Calculated properties

Compound	System	Theory	Remark	Result
TiN(001)/a-HfO<sub>2</sub>/TiN(001) (+5.2 O/nm²)	model's 6 N atoms bonded to five Ti and one Hf in the electrode in a stack	PBEsol on r²SCAN geometries	atoms' shifts narrowly missed their lab check; one small model of the interface; the stack has a lower, rebuilt form	mean initial-state N 1s binding-energy shift (relative to the mean line inside the electrode) -0.56 eV; lowest initial-state N 1s binding-energy shift (relative to the mean line inside the electrode) -0.67 eV; highest initial-state N 1s binding-energy shift (relative to the mean line inside the electrode) -0.47 eV
the gas-phase reaction TiHCl3 → TiCl3 + H	-	a collision-limit estimate on CCSD(T)//PBE0-D3(BJ)	not checked against measurements	log10 of an upper bound on the high-pressure rate constant in s⁻¹ (200 °C) -7.9; log10 of an upper bound on the high-pressure rate constant in s⁻¹ (300 °C) -3.7; log10 of an upper bound on the high-pressure rate constant in s⁻¹ (400 °C) -0.7
first transition state in the aqueous cleavage of the Si-O bond of Si(OH)2F-OSiH3 (a cluster model of SiO2) by acid hydrolysis with H3O⁺	4 further explicit waters, etchant at 1 mol/L, associative path; at this point: Si-O forms	ωB97M-V/SMD//B3LYP-D4	-	Si-O Wiberg bond order (bond to the leaving group) 0.73; intrinsic atomic orbital charge on the central Si 1.97 e; intrinsic atomic orbital charge on the leaving O -1.02 e; Si-O Wiberg bond order (forming bond) 0.19
a-InGaZnO<sub>4</sub> (low density, 5.24 g/cc)	10 non-hydroxyl O atoms (those within 4 Å of the defect) at interstitial H (charge -1; as a hydroxyl; nearest metals Ga at 2.4 Å, Zn at 2.5 Å, Ga at 3.1 Å, Ga at 3.6 Å and Zn at 3.6 Å)	r²SCAN	not checked against measurements; a learned potential made the glass; it may ionize in a larger cell; metals trap two of the electrons, and in HSE06 such forms are almost never as stable as charge +1; includes a lasting rearrangement of the glass; without the cell's charged background, about 0.2 eV higher per unit of positive charge	mean initial-state O 1s binding-energy shift (relative to the same atoms without the defect) -0.26 eV
unsupported (001) nanosheet comprising 6 cationic layers of orthorhombic Pca21-HfO<sub>2</sub>	polar axis c, 1×2 cell, with 2 × (OH⁻ added on the positive face and H⁺ added on the negative face), doped with 1 N for O and 1 F for O per 52 Å² cell, dopants in the middle layers	one-shot HSE06 on r²SCAN+rVV10 orbitals and geometries	not checked against measurements; sensitive to the arrangement of H; the k-mesh can miss a band edge	ionisation energy (polarization's positive face) 6.78 eV; ionisation energy (polarization's negative face) 5.97 eV; electron affinity (polarization's positive face) 2.13 eV; electron affinity (polarization's negative face) 1.33 eV; calculated band gap (counting any surface states) 4.65 eV
bare Mo(110)	ordered monolayer of the alkyne C20H38 (R-C≡CH → RCC* + ½ H2, R = octadecyl), 4.77 molecules per nm², 1 per cell	rev-vdW-DF2	not checked against measurements	reaction energy per molecule (from the uncoated surface and the gas, negative if favourable) -4.83 eV; reaction energy per area (from the uncoated surface and the gas, negative if favourable) -23.0 eV/nm²; work function of the uncoated surface 4.82 eV
AlMe2(OiPr) adsorbed on bare InP(110)	molecular adsorption, coverage 0.68 nm⁻²	r²SCAN+rVV10	-	net Bader charge on the adsorbate 0.03 e; vacuum level shift on adsorption -0.32 eV
butanal adsorbed on amorphous SiO2 with 4.1 Si-CH3 per nm²	coverage 0.69 per nm², reacted: C5H11O (with CH3 from the surface, on Si)	rev-vdW-DF2//r²SCAN+rVV10	not checked against measurements; one small patch, and a learned potential made the glass; other products may be lower	reactive adsorption energy from the gas (negative if exothermic) -1.82 eV
beta-Si<sub>3</sub>N<sub>4</sub>	Ti–vacancy defect pair (Ti<sub>Si</sub>–Va<sub>N</sub>), charge -3, spin 1, on the N site with 3 Si at a mean 1.74 Å, about Cs symmetry, nucleus: Si with 4 N at 1.67 to 1.77 Å, 2.95 Å from the atom with the most spin, mean of 2 alike	PBEsol on HSE06 geometries	the ground state is unsure; the isotropic part lacks core polarization	isotropic ²⁹Si hyperfine coupling a -11.5 MHz; axial ²⁹Si hyperfine coupling b (A∥ = a + 2b) 0.67 MHz
HfS<sub>2</sub>(1L)/Ga<sub>2</sub>S<sub>3</sub>(1L) stack (polar Ga<sub>2</sub>S<sub>3</sub>, α-In<sub>2</sub>Se<sub>3</sub> prototype)	(1×1) on (1×1), polar sheet strained to be commensurate, on flipping its out-of-plane polarisation from away to towards HfS<sub>2</sub>	HSE06-D3(BJ) on r²SCAN+rVV10 geometries	not checked against measurements	change in energy 0.67 meV/Å²; change in the electrostatic potential step (vacuum above minus below) 3.238 V
aqueous reaction between HF and the [Ga(OH)<sub>3</sub>(NH<sub>2</sub>)]⁻ anion yielding NH<sub>3</sub> and [GaF(OH)<sub>3</sub>]⁻	pure water as a continuum only, non-dissociated solutes at 1 mol/L	LC-ωPBE-D3(BJ)/SMD//B3LYP-D4	checked against only a few measurements; the continuum hydrates HF too weakly; continuum solvation is poor at so high a charge	Gibbs energy of reaction at 25 °C -103.4 kJ/mol
Ti atom occupying an Ru site in amorphous Ru<sub>80</sub>P<sub>20</sub>	avg. over sites	RPBE on r²SCAN geometries	not checked against measurements; a learned potential made the glass; sites were chosen for an easy hop of the host's atom	binding energy to a neighbouring Ru vacancy (positive if they attract) 0.18 eV; barrier to hop into a neighbouring Ru vacancy 0.34 eV
reaction [Ga(H<sub>2</sub>O)<sub>6</sub>]³⁺ + CN⁻ ⇌ [Ga(CN)(H<sub>2</sub>O)<sub>5</sub>]²⁺ + H<sub>2</sub>O in aqueous solution	ligand, in any protonation state: cyanide	LC-ωPBE-D3(BJ)/SMD//B3LYP-D4 with no outer waters	the same calculation in ωB97M-V/SMD missed its lab check; the method's mean absolute error on like measurements is 8.8 log units	log10 of the binding constant at 25 °C 15.1
thermal ALD of CoSi2 on Si-terminated CoSi2(111) from Co(EtCp)2, then SiH4	doses: 10 Pa for 2 s then 100 Pa for 10 s, with 5 s purges	a mean-field microkinetic model on rev-vdW-DF2 (worse than guessing on published processes)	this model missed its lab check; growth from the precursor alone may be false; the model has no sink for the precursor's carbon, so any that stays limits growth; no growth of CoSi2, with solid C favoured; that may be false, as this functional puts deposition too far uphill	net Co growth per cycle (400 °C) 0.066 atoms/nm²; net Si growth per cycle (400 °C) 0.13 atoms/nm²
hydroxylated α-Al2O3(0001), with 15.3 bridging OH per nm²	surface Al atom (bonded to 5 O; 1.4 Å below the adsorbate-free surface's top heavy atom) beside the adsorbed product of the step O-MoCl4* + H2O → O-MoCl3(OH)* + HCl (earlier: MoCl5 binds at O-H and loses Cl as HCl), coverage 0.73 per nm²	HSE06 ΔSCF on r²SCAN+rVV10 geometries	its lab check passed, but had no case like this; the product may have lower forms	core-level Al 2p3/2 binding-energy shift (relative to the substrate's own line) 0.40 eV
wurtzite-type GaN(0001) capacitor with Ti-terminated TiC(111) electrodes at zero bias	sharp-interface monodomain model, 8 cation planes, TiC (NaCl prototype, Fm-3m) strained to the film's in-plane cell	LDA on r²SCAN+rVV10 geometries	the same calculation in HSE06 missed its lab check; a band edge is near the Fermi level in r2SCAN+rVV10, so carriers may spill into the film; in GaN, electron barriers came out too high and hole barriers too low	electron barrier (interface that the polarization points away from) -0.02 eV; electron barrier (interface that the polarization points toward) 0.77 eV; hole barrier (interface that the polarization points away from) 1.99 eV; hole barrier (interface that the polarization points toward) 1.19 eV
vapor-phase MoCl<sub>5</sub>(OH) splitting into neutral MoCl<sub>5</sub> and OH fragments	-	B2GP-PLYP-D3(BJ)//ωB97X-D3(BJ)	not checked against measurements	bond dissociation energy at 0 K 2.18 eV
bare anatase TiO2(101)	C atom (in C3H9Si; bonded to 3 H and Si; one of 3 alike) of the adsorbed product of the step SiMe3(NMe2) → SiMe3* + NMe2*, coverage 0.86 per nm²	r²SCAN ΔSCF on r²SCAN+rVV10 geometries	its lab check passed, but had no case like this; the product may have lower forms	core-level C 1s binding energy (from the vacuum level of the adsorbate-free surface, calibrated to one measured line) 289.56 eV
polar orthorhombic (Pca21) HfO<sub>2</sub> with Al on 6.25% of the cation sites and compensating vacancies on 1.56% of the O sites	(001) film, ε<sub>xx</sub> = ε<sub>yy</sub> = -2%, single SQS cell (Hf<sub>30</sub>Al<sub>2</sub>O<sub>63</sub>)	LDA	not checked against measurements	lattice constant a 5.063 Å; lattice constant b 4.859 Å; lattice constant c 5.054 Å
the gas-phase dissociative electron attachment e⁻ + AlH(SH) → AlH + SH⁻	-	B2GP-PLYP-D3(BJ)//ωB97X-D3(BJ)	not checked against measurements	thermochemical threshold energy at 0 K 0.46 eV
O + Ba system (two neutral atoms in free space)	energy: CM frame, scattering: classical, potential: repulsive part, state: lowest found	scalar-relativistic r²SCAN	not checked against measurements	momentum-transfer cross section (at 100 eV) 3.09 Å²; momentum-transfer cross section (at 300 eV) 1.92 Å²; momentum-transfer cross section (at 1000 eV) 0.936 Å²; momentum-transfer cross section (at 3000 eV) 0.430 Å²
non-crystalline In–Ga–Zn oxide with [In]:[Ga]:[Zn] = 1:1:2	O atom (bonded to 2 In, 1 Ga and 1 Zn at 1.90 to 2.25 Å), sample 1, generated by quenching, no defect introduced	LAK on r²SCAN geometries	such values missed their lab check; a learned potential made the glass	quadrupole coupling C_Q of ¹⁷O 3.87 MHz
H_i near the o-Hf<sub>0.5</sub>Zr<sub>0.5</sub>O<sub>2</sub>(100)/a-SiO<sub>2</sub> interface	4.1 Å into the orthorhombic Hf0.5Zr0.5O2 from interface 1, bonded to 1 O at charge +1, bonded to 1 Hf + 1 Zr at charge -1	TASK	one site in one model; the same calculation in HSE06 missed its lab check	transition level above valence band of orthorhombic Hf0.5Zr0.5O2 (+1/-1) 3.40 eV
gaseous SiH2(NHtBu)	name: (tert-butylamido)dihydridosilicon	binary-encounter-Bethe (BEB) theory on Hartree-Fock orbitals with an ωB97M-V threshold	not checked against measurements	total electron-impact ionization cross section at 8 eV 0.189 Å²; total electron-impact ionization cross section at 10 eV 0.565 Å²; total electron-impact ionization cross section at 12 eV 1.00 Å²; total electron-impact ionization cross section at 15 eV 2.35 Å²; total electron-impact ionization cross section at 20 eV 5.97 Å²; total electron-impact ionization cross section at 30 eV 11.4 Å²
reaction Mo((CH3)3CN)2(NH)* → Mo((CH3)3CN)2* + NH* on Mo/N-terminated β-Mo2N(001)	-	harmonic transition-state theory on optB88-vdW//rev-vdW-DF2	the same calculation in rev-vdW-DF2 missed its lab check on barriers; the program warned about an electronic state	log10 of the backward rate constant in s⁻¹ (300 °C, per site at unit coverages) -0.2
the aqueous oxidation of the Si-Sn bond of SiH3-SnH3 (a cluster model of SiGeSn) by H2O2	3 further explicit waters, etchant at 1 mol/L, multistep oxidation	LC-ωPBE-D3(BJ)/SMD//B3LYP-D4	this method missed its lab check	Gibbs energy barrier at 25 °C (largest rise from the reactants or any minimum reached first) 150.5 kJ/mol; log10 of the Eyring rate per bond in s⁻¹ (25 °C, 1 mol/L of etchant) -13.6
aqueous conversion of [Hf(H2NSO3)(OH)3(H2O)2] (distorted octahedral, singlet, ligand bound by 1 sulfuryl O) to [Hf(H2NSO3)(OH)3(H2O)3] (pentagonal bipyramidal, singlet, ligand bound by 1 sulfuryl O)	balanced by liquid water; ligand, in any protonation state: sulfamate	ωB97M-V/SMD//B3LYP-D4 with no outer waters	not checked against measurements	standard Gibbs energy change at 25 °C 28.9 kJ/mol
Hf_W–H_ad defect pair in a free-standing trigonal-prismatic (2H) WSe<sub>2</sub> monolayer	-	dielectric-dependent range-separated hybrid r²SCAN	a charge is only barely stable	most stable charge with Fermi level in mid gap -1 e; highest stable charge 1 e; lowest stable charge -1 e
orthorhombic antipolar Hf<sub>0.5</sub>Zr<sub>0.5</sub>O<sub>2</sub> (space group No. 61, Pbca) containing scandium on 6.25% of its cation sites and charge-balancing oxygen vacancies on 1.56% of its O sites	film constrained in plane to the (111) net of the polar phase, biaxially strained by +1%, own lowest-energy orientation, alloy modeled by one Hf<sub>15</sub>Zr<sub>15</sub>Sc<sub>2</sub>O<sub>63</sub> SQS	r²SCAN	not checked against measurements	shortest edge of the pseudocubic cell 5.052 Å; middle edge of the pseudocubic cell 5.118 Å; longest edge of the pseudocubic cell 5.262 Å
CH<sub>3</sub>CH(ads) → CH<sub>2</sub>CH(ads) + H(ads) on Si-terminated C54-phase TiSi<sub>2</sub>(111)	-	rev-vdW-DF2	this method missed its lab check	activation barrier from the adsorbed reactant 0.63 eV
InGaZnO<sub>4</sub>:Ta (R3m, 25% substitution on the Zn site, [Ta] = 3.1×10²¹ cm⁻³)	crystalline, separate Ga and Zn layers, periodic dopants (q = 0, site sym. m), undoped r2SCAN cell, w/o SOC	r²SCAN	not checked against measurements; another form is close in energy, and other methods may prefer it; the Fermi level is uncertain	Fermi level above the conduction band edge 2.534 eV
4-formula-unit SrTiO<sub>3</sub> perovskite supercell with 1 Zr substituted for Ti	film orientation: (001), biaxial strain: +2%, SG: P1, axes: pseudocubic, a ≤ b	r²SCAN+rVV10	this method missed its lab check; for one orientation of the dopants; the cell is polar, so this may be a frozen ferroelectric's response; r2SCAN+rVV10 missed a lab check of how strain shifts anatase's soft mode; omits the quantum motion that keeps real SrTiO3 non-polar	soft-mode frequency along a 159 cm-1; soft-mode frequency along b 56 cm-1; soft-mode frequency along c 118 cm-1; soft-mode share of the ionic permittivity along a 0.15; soft-mode share of the ionic permittivity along b 0.20; soft-mode share of the ionic permittivity along c 0.37